Simulation summary

Ga3V (I4/mmm) by r²SCAN+rVV10 → shear modulus 95 GPa, Young's modulus 231 GPa